Calculated properties

Task: estimate the TM result for orthorhombic tantalum phosphide Ta3P5 [Cmcm] ((010) biaxial strain, ε = +1.5%).
Answer: calculated bandgap energy 0.00 eV

Task: estimate the DFT-PBEsol result for tetragonal strontium titanium germanide SrTiGe [P4/nmm] (lattice fixed to that of SrMnGe).
Answer: N(E) within ~0.2 eV of EF 1.149 states/eV per atom, near-EF spin polarization -15.72 % and maximum local spin moment 0.476 Bohr magnetons

Q: What does DFT-PBEsol give for monoclinic MgZnGeSe2S2 [C2]?
A: The longitudinal wave velocity of the polycrystalline aggregate is 4.109 km s⁻¹, the isotropic aggregate VS is 2.313 km s⁻¹ and the elastic Debye temperature θD is 270.4 K.

Task: estimate the DFT (r2SCAN) result for rhombohedral intermetallic Hf2Cr3Mn [R-3m] (+3.6% [11-20] uniaxial strain, lateral dimensions fixed).
Answer: calculated bandgap energy 0.00 eV

Task: estimate the DFT-PBEsol result for ScPtZn [Cmcm].
Answer: room-temperature resistivity 14.0 μΩ·cm

Q: What does hybrid DFT (HSE06) give for tetragonal Fr2NbSeICl4 [I4mm] (remark: doubtful: it includes the strain energy of another functional's geometry)?
A: The E_mix (ref. Fr2NbSeCl5 and Fr2NbSeI5, both I4mm) is -3.772 meV per atom.

Task: estimate the DFT-PBEsol result for rhombohedral niobium chromium carbide NbCr2C2 [R-3m] (+1.5% [1-100] uniaxial strain, lateral dimensions fixed) (remark: without LO-TO splitting).
Answer: highest Γ-point phonon frequency 621 cm-1

Q: What does WC give for tetragonal aluminum nitride AlN [P4_2/mnm]?
A: The calculated bandgap energy is 3.83 eV.
Measurements on AlN (hexagonal) find a band gap of 6.2 eV (300 K, direct).

Task: estimate the PET-OMat-S (machine-learned potential) result for trigonal intermetallic BaScMg2In2 [P-3m1].
Answer: wavenumber of the lowest-lying optical phonon at the Brillouin zone centre (negative if imaginary) 59.53 cm-1

Q: What does vdW-DF3-opt1 give for monoclinic BSH [P2_1/m] (lattice fixed to that of BSF)?
A: The wavenumber of the lowest-lying optical phonon at the Brillouin zone centre (negative if imaginary) is 76.89 cm-1.

Task: estimate the MACE-MPA-0 (machine-learned potential) result for orthorhombic InGaAs2O8 [Immm].
Answer: isotropic aggregate VS 3.841 km s⁻¹ and elastic Debye temperature θD 575.7 K

Q: What does r2SCAN+rVV10 give for Co3AlNi2 [P3m1]?
A: The formation energy from the elements is -0.05 eV per atom.